Calculated properties

## trigonal As<sub>5</sub>GaIn<sub>5</sub>Sb (space group P3m1)
PET-MAD-S 1.6 (machine-learned potential) results
ΔH<sub>f</sub>: -0.33 eV atom⁻¹

## tetragonal Co<sub>2</sub>RhTa (space group P4/mmm)
BLYP results
remark: doubtful: it includes the strain energy of another functional's geometry
ΔH<sub>f</sub>: -0.26 eV atom⁻¹

## monoclinic GaO<sub>3</sub>Y (space group C2/m)
MACE-MPA-0 (machine-learned potential) results
ΔH<sub>f</sub>: -2.73 eV atom⁻¹

## rhombohedral MoNaOS (space group R3m)
GGA-PBE results
remark: doubtful: it includes the strain energy of another functional's geometry
ΔH<sub>f</sub>: -1.09 eV atom⁻¹